DFT results

When the Sc_{Hf}–Y_{Zr} center in HZO in No. 7 (an ordered alloy, in its lowest form at each charge) is calculated with r²SCAN (remark: not checked against measurements), the P_min (q = 0), lowest principal value of the elastic dipole tensor Pij (P > 0 for expansion) is 7.5 eV, the middle principal value of the elastic dipole tensor Pij at q = 0 (positive = expands the crystal) is 17.3 eV and the largest eigenvalue of the defect force-dipole tensor at charge 0 (positive when the defect expands the lattice) is 19.9 eV.
We ran r2SCAN with HSE06 band edges on a Wᵢ center in cubic zinc sulfide (in the growth that favours it most, with chemical potentials relative to the elements of 0 eV for W) (remark: a lower state may be missing; not checked against measurements) and found that its defect formation energy ΔHD,q (q = +2, EF = EV) is 2.38 eV, its defect formation energy ΔHD,q (q = +1, EF = EV) is 4.17 eV, its defect formation energy ΔHD,q (q = 0, EF = EV) is 6.79 eV, its defect formation energy ΔHD,q (q = -1, EF = EV) is 9.91 eV, its defect formation energy ΔHD,q (q = -2, EF = EV) is 13.67 eV and its defect formation energy E^f for a mid-gap Fermi level is 5.76 eV.
We ran optB86b-vdW on r2SCAN geometries on rhenium diffusing by the vacancy mechanism in ruthenium aluminide in No. 221 (on Al's site, paired with a vacancy of Al) (remark: not checked against measurements; the vacancy wasn't relaxed in its final electronic state; in the lowest pair an atom of Ru has filled the Al vacancy and left its own site empty) and found that its solute–vacancy binding enthalpy at 0 K (positive when the pair is bound) is 0.17 eV.
When an In atom (bonded to 6 O; 3.60 Å from the defect) at an O vacancy holding one H (charge +1; as H on metal; the missing O was bonded to 4 Zn; nearest metals Zn at 1.9 Å, Zn at 1.9 Å, Zn at 2.1 Å, Zn at 2.6 Å and Zn at 3.2 Å) in indium zinc oxide (amorphous, 1 In per 5 Zn) is calculated with HSE06 on r2SCAN geometries (remark: such values missed their lab check, which had only other elements; a learned potential made the glass; the sign means little, as η is near 1), the QCC C_Q for In-115 is 211 MHz.
We ran r2SCAN + T-matrix and Boltzmann transport on Pt on Zn's site in wurtzite ZnO in P63mc (neutral, 2 unpaired electrons, Pt relaxed off the site, 1e20 defects/cm³, 300 K, relaxation-time approximation) (remark: this method missed its lab check; leaves out scattering by the defect's spin or reorientation; rough, as an atom is too loosely held to be harmonic) and found that its frequency below which phonons carry 50% of the heat is 2.9 THz and its phonon MFP Λ at κ_cum/κL = 50% is 33 nm.
When a surface Zr atom (bonded to 6 O, and to S of the adsorbate; 1.1 Å below the adsorbate-free surface's top heavy atom) beside reacted EtSH (split into C2H5S (on Zr) and H (on O)) on clean m-ZrO₂(001) (coverage 0.93 per nm²) is calculated with HSE06 ΔSCF on r2SCAN+rVV10 geometries (remark: its lab check passed, but had no case like this; the surface is metastable, as it has a lower form; its calibration, in a metal, may not carry over; other products may be lower; less sure for a transition metal in a compound), the BE(Zr 3d5/2) relative to E_vac of the surface prior to adsorption (single-line experimental calibration) is 187.40 eV.
We ran GGA-PBEsol on the band of the Si-H stretch of SiH3 bonded to O (the 2nd highest in wavenumber of 3 such; one mode per cell) at the reacting site after the step O-H* + SiH3(NiPr2) → O-SiH3* + HNiPr2 on OH-terminated amorphous InGaZnO₄ (6.9 OH nm⁻²) (1.2 nm² cell) (remark: one small patch, and a learned potential made the glass; the product may have lower forms) and found that its average length of the stretching bonds is 1.504 Å.
We ran r2SCAN with HSE06 band edges on a Gd_{B} center in zinc-blende boron phosphide (remark: not converged with the cell's size) and found that its E_ZPL (electron capture, initial charge +1) is 1.46 eV, its Franck–Condon shift for electron capture at charge +1 is 0.14 eV, its avg. phonon energy (e⁻ capture at q = +1) is 52 meV, its lower limit of the Huang-Rhys parameter for electron capture at q = +1 is 2.8, its classical NMP barrier (e⁻ capture, initial charge state +1) is 3.01 eV and its spectral width of the emission at T = 300 K (e⁻ capture, initial q = +1) is 0.23 eV.
We ran TASK on r2SCAN geometries on bulk GaSb (F-43m) in which 1.56% of the antimony sites are occupied by tellurium (impurity density 2.7×10²⁰ cm⁻³) (periodic array of neutral dopants, at the undoped r2SCAN+rVV10 lattice, no spin-orbit coupling) (remark: not checked against measurements) and found that its Fermi velocity relative to that of the undoped band, corrected for supercell zone folding is 0.97, its unfolded spectral weight at the Fermi level is 98 %, its site-projected band weight on Te (Fermi surface) is 2.7 % and its fraction of the band on the replaced host atom prior to doping, at the Fermi surface is 0.8 %.
We ran HSE06 on r2SCAN geometries on an O atom (bonded to 3 Ga; 2.64 Å from the defect) at an O vacancy with one H 3.0 Å away (charge -1; as H on metal; the missing O was bonded to 3 Ga; the metals nearest to the vacant site are Ga at 1.5 Å, Ga at 1.8 Å, Ga at 2.3 Å, Ga at 3.2 Å and Ga at 3.5 Å) in non-crystalline Ga₂O₃ (remark: such values missed their lab check; a learned potential made the glass; metals trap two of the electrons) and found that its ¹⁷O quadrupole coupling constant (C_Q) is 5.56 MHz.
We ran collision-limit rate theory on PBE0-D3(BJ)//ωB97X-D3(BJ) on the gas-phase protolysis Al(CH3)2Cl + (CH3)3CNH2 → Al((CH3)3CNH)(CH3)2 + HCl (remark: the same calculation in ωB97M-V missed its lab check on rates; no saddle was found, and the real rate may be far lower) and found that its log10 k∞ at 100 °C (upper limit, k∞ in cm³ molecule⁻¹ s⁻¹) is -22.3, its log10 k∞ at 200 °C (upper limit, k∞ in cm³ molecule⁻¹ s⁻¹) is -20.0, its log10 k∞ at 300 °C (upper limit, k∞ in cm³ molecule⁻¹ s⁻¹) is -18.4 and its log10 k∞ at 400 °C (upper limit, k∞ in cm³ molecule⁻¹ s⁻¹) is -17.3.
When an In atom (bonded to 6 O; to 5 O without the defect; 3.51 Å from the defect) at an O vacancy (charge +2; the missing O was bonded to 1 In and 3 Ga; nearest metals Ga at 1.8 Å, Ga at 2.3 Å, In at 2.8 Å, Ga at 3.2 Å and Ga at 3.5 Å) in indium gallium oxide (amorphous, 1 In per 2 Ga) is calculated with LAK on r2SCAN geometries (remark: such values missed their lab check, which had only other elements; a learned potential made the glass), the QCC C_Q for In-115 is -351 MHz.
We ran r2SCAN+rVV10 on a single Au atom adsorbed on Ir(100) and found that its minimum adatom–Ir distance at the TS of the lowest-barrier hop is 2.58 Å, its saddle-point height over the outermost atom of the clean surface, lowest-energy hopping path is 2.17 Å, its atoms-in-molecules (AIM) charge at the saddle point of the minimum-barrier hop is -0.09 e and its unsigned Hirshfeld spin moment of the adatom in the transition state for the easiest hop is 0.00 μ_B.
We ran harmonic transition-state theory on rev-vdW-DF2 on the reaction Ni(CH2CHCH2)(Cp)* → Ni(CH2CHCH2)* + (Cp)* on Si-terminated NiSi2(111) precovered with 5.2 I per nm² (1.15 nm² cell) (remark: this method missed its lab check on clean surfaces' barriers; any barrier to entering the layer is left out; DFT didn't follow the whole path; may be too fast, as any rise to the separated fragments isn't counted) and found that its log10 of the reactive sticking probability at 300 °C, assuming no blocking by the layer is -5.7.
We ran HSE on a vacancy of B next to interstitial H in BN in F-43m (charge +1, spin 3/2, about C3v symmetry, nucleus: N with 3 B at 1.53 Å, with the most spin, mean of 3 alike) (remark: a state with opposed spins is lower; not HSE06's ground state) and found that its smallest-magnitude principal value of the ¹⁴N hyperfine tensor is -0.20 MHz, its ¹⁴N A-tensor eigenvalue of intermediate magnitude is -0.23 MHz, its largest-magnitude principal component of the nitrogen-14 hyperfine interaction is 36.8 MHz and its core-polarization contribution to the ¹⁴N isotropic hyperfine coupling constant is -12.4 MHz.
When the reaction N(g) → N(surface) on CoSi₂(111) with Si–Co–Si trilayer termination and 0.9 N atoms nm⁻² adsorbed on the initially clean surface (1.10 nm² cell) is calculated with rev-vdW-DF2//r2SCAN+rVV10 (remark: not checked against measurements; a rebuilt layer, which a real surface needn't reach; r2SCAN+rVV10's magnetism here may be an artefact), the mean energy of reaction for building up this coverage from zero is -5.19 eV.
We ran optB88-vdW//rev-vdW-DF2 on the reaction Mo(CH2CHCH2)Cp(CO)2* → Mo(CH2CHCH2)(CO)2* + (Cp)* on Mo(110) precovered with 9.1 NH per nm² (1.75 nm² cell) (remark: the same calculation in rev-vdW-DF2 missed its lab check on clean surfaces' barriers; the layer has a lower arrangement that the search missed; the layer rearranges into a higher form than its reference, and a lower one may exist; a lower path may have been missed; DFT didn't follow the whole path) and found that its forward activation barrier from the adsorbed reactant is 2.82 eV and its energy of the activated complex relative to the reactant in the gas phase is 0.13 eV.
When bulk AlP (F-43m) in which 3.12% of the phosphorus sites are occupied by carbon (impurity density 7.6×10²⁰ cm⁻³) (periodic array of neutral dopants, at the undoped r2SCAN lattice, no spin-orbit coupling) is calculated with HSE06 on r2SCAN geometries (remark: this method missed its lab check), the theoretical change in Eg on adding as many holes to the undoped host in jellium is 0.005 eV, the m*h,opt of the undoped host at matched carrier density with jellium compensation is 0.613 m_0 and the unscreened free-carrier plasma energy of the dopant-free host under p-type jellium doping to the same carrier concentration is 1.31 eV.
We ran r²SCAN on InN (P63mc) with S on 1.39% of the N sites (4.5×10²⁰ cm⁻³) (periodic array of neutral dopants, at the undoped r2SCAN lattice, no spin-orbit coupling) (remark: not checked against measurements) and found that its ΔE_VBM (doped minus undoped, host cores aligned) is -0.023 eV, its unfolded weight at the valence band edge Ev is 99 % and its S contribution to the valence band maximum is 0.3 %.
When an O atom (bonded to 2 In, 1 Ga and 1 Zn; 3.59 Å from the defect) at an O vacancy (charge 0; the missing O was bonded to 2 In and 1 Ga; nearest metals Ga at 1.5 Å, In at 1.6 Å, In at 2.3 Å, In at 3.2 Å and In at 3.5 Å) in amorphous multicomponent oxide with In, Ga and Zn cations in a mole ratio of 10:1:1 is calculated with LAK on r2SCAN geometries (remark: such values missed their lab check; a learned potential made the glass), the ¹⁷O quadrupole coupling constant (C_Q) is 3.39 MHz.
When substitutional Ge on the B site at the As-core 30° Shockley partial in boron arsenide in No. 216 (Burgers vector 1/6⟨112⟩, line along ⟨110⟩, glide plane (111), core structure: glide set, with its core atoms paired along the line, one defect per 13.5 Å of line) is calculated with HSE06 on r2SCAN geometries (remark: the same calculation in r2SCAN missed its lab check in Si; includes the potential of a charged line, which depends on the cell), the Eb to the dislocation (Eb > 0 attractive), EF − E_VBM = 0.12 eV is 0.49 eV and the Eb to the dislocation (Eb > 0 attractive), EF − E_VBM = 1.16 eV is 1.17 eV.
We ran r2SCAN+rVV10 on the reaction P-O + HCl → P-Cl + H-O of one molecule with one P-O bond in B- and P-doped silica glass with B:P:Si = 3:2:14 (simulated as Si₂₈B₆P₄O₇₅) (at one 1.57 Å bond picked as typical, with the attacked P bonded to 4 O, and the leaving O to 1 P and 1 Si at an angle of 123° to the bond) (remark: not checked against measurements; the glass is a bond-switching model) and found that its insertion energy of the intact molecule from the gas phase to a site beside the bond in the empty glass is -0.51 eV.
We ran harmonic transition-state theory on r2SCAN+rVV10//rev-vdW-DF2 on CH₃CH₂I* → C₂H₅* + I* on Ru(0001) precovered with 2.9 PF₃/nm² (1.02 nm² cell) (remark: the same calculation in rev-vdW-DF2 missed its lab check on clean surfaces' barriers) and found that its log10 kf(200 °C) in s⁻¹ is 8.7, its log10 kf(300 °C) in s⁻¹ is 9.4, its log10 kf(400 °C) in s⁻¹ is 9.8 and its log10 of the site-normalized backward rate constant in s⁻¹ at unit coverages, 300 °C is -5.8.
We ran HSE06 on r2SCAN+rVV10 geometries on (Ga, Gd)-codoped AlN in the rocksalt structure (4.17% and 4.17% of cation sites, respectively) (stress-free, one quasi-random Al44Ga2Gd2N48 cell) (remark: the same calculation in r2SCAN+rVV10 missed its lab check) and found that its E − Ewz is 375.6 meV per formula unit.